Crystal; Space group; Case; Theory; Result
Cu3AgAl4O8; R-3m; -; r2SCAN; "hole mass (harmonic mean over directions) 1.065 m_e; energy of mixing from CuAlO2 and AgAlO2 in the R-3m structure 12.88 meV/atom"
Sc4InGaN2; P-6m2; (11-20) surface, 8.0 Å film; PBEsol; density of states within about 0.2 eV of the Fermi level 0.668 states/eV per atom